{"formula": "(101̄0) surface of fluorinated wurtzite-type ZnO, 11.9 F atoms/nm²", "case": "reaction ZnH* + F* → Zn vacancy + ZnHF(g) at a top Zn atom (originally bonded to 4 F and 1 O), 1.34 nm² cell", "xc": "ωB97M-V//r2SCAN+rVV10", "remark": "not checked against measurements; a state may be metastable; the surface is metastable, as it has a lower form", "energy change on desorption of the etch product [eV]": 1.83}
{"formula": "bare bixbyite-type In₂O₃(111)", "case": "reaction InCl3(PMe3)2* + 3 H* (on O) → In vacancy holding 3 H + InCl3(PMe3)2(g) at a top In atom (originally bonded to 5 O), 1.78 nm² cell", "xc": "RPBE//r2SCAN+rVV10", "remark": "not checked against measurements; a state may be metastable", "energy change on desorption of the etch product [eV]": -0.31}
{"formula": "fluorinated β-Ga₂O₃ (010) surface with an F coverage of 11.6 nm⁻²", "case": "reaction Ga(hfac)2* + F* → Ga vacancy + GaF(hfac)2(g) at a top Ga atom (originally bonded to 3 F and 2 O), 1.37 nm² cell", "xc": "ωB97M-V//r2SCAN+rVV10", "remark": "not checked against measurements; a state may be metastable; the surface is metastable, as it has a lower form", "energy change on desorption of the etch product [eV]": 4.26}
{"formula": "bare α-Al2O3(0001)", "case": "reaction AlCl3(py)* + 3 H* (on O) → Al vacancy holding 3 H + AlCl3(py)(g) (py = pyridine) at a top Al atom (originally bonded to 3 O), 1.37 nm² cell", "xc": "r2SCAN+rVV10", "remark": "not checked against measurements; a state may be metastable", "energy change on desorption of the etch product [eV]": 2.40}
{"formula": "β-ZrF4(100)", "case": "reaction Zr(C2H5)2* + 2 F* → Zr vacancy + ZrF2(C2H5)2(g) at a top Zr atom (originally bonded to 6 F), 1.54 nm² cell", "xc": "ωB97M-V//r2SCAN+rVV10", "remark": "not checked against measurements", "energy change on desorption of the etch product [eV]": 3.61}
{"formula": "NiCl2(10-14)", "case": "reaction Ni(TMEDA)* + 2 Cl* → Ni vacancy + NiCl2(TMEDA)(g) (TMEDA = tetramethylethylenediamine) at a top Ni atom (originally bonded to 5 Cl), 1.44 nm² cell", "xc": "r2SCAN+rVV10", "remark": "not checked against measurements", "energy change on desorption of the etch product [eV]": 2.82}
{"formula": "fluorinated anatase TiO₂(101) at an F density of 10.3 per nm²", "case": "reaction Ti(CH3)* + 3 F* → Ti vacancy + TiF3(CH3)(g) at a top Ti atom (originally bonded to 4 O and 2 F), 1.16 nm² cell", "xc": "ωB97M-V//r2SCAN+rVV10", "remark": "not checked against measurements; a state may be metastable", "energy change on desorption of the etch product [eV]": 3.73}
{"formula": "CoCl2(10-14)", "case": "reaction Co(CO)* + 2 Cl* → Co vacancy + CoCl2(CO)(g) at a top Co atom (originally bonded to 5 Cl), 1.49 nm² cell", "xc": "HSE06-D3(BJ)//r2SCAN+rVV10", "remark": "not checked against measurements; another spin state is close in energy", "energy change on desorption of the etch product [eV]": 3.36}
{"formula": "α-AlF3(11-20)", "case": "reaction Al(NH3)* + 3 F* → Al vacancy + AlF3(NH3)(g) at a top Al atom (originally bonded to 5 F), 1.39 nm² cell", "xc": "rev-vdW-DF2//r2SCAN+rVV10", "remark": "not checked against measurements", "energy change on desorption of the etch product [eV]": 3.86}
{"formula": "(010) surface of YF₃", "case": "reaction Y(acac)3* → Y vacancy + Y(acac)3(g) at a top Y atom (originally bonded to 8 F), 1.66 nm² cell", "xc": "RPBE//r2SCAN+rVV10", "remark": "not checked against measurements; a state may be metastable", "energy change on desorption of the etch product [eV]": -1.08}
{"formula": "amorphous HfO2 with 6.7 F per nm²", "case": "reaction Hf(NMe2)* + 3 F* → Hf vacancy + HfF3(NMe2)(g) at a top Hf atom (originally bonded to 5 F and 1 O), 1.19 nm² cell", "xc": "RPBE//r2SCAN+rVV10", "remark": "not checked against measurements; one patch of a glass that a learned potential made; the surface is metastable, as it has a lower form", "energy change on desorption of the etch product [eV]": 1.34}
{"formula": "AlOF in the amorphous phase", "case": "reaction Al(C2H5)3* → Al vacancy + Al(C2H5)3(g) at a top Al atom (originally bonded to 4 F and 2 O), in a rebuilt form of the surface, 1.39 nm² cell", "xc": "rev-vdW-DF2//r2SCAN+rVV10", "remark": "not checked against measurements; a state may be metastable; one site of one small amorphous model", "energy change on desorption of the etch product [eV]": 1.68}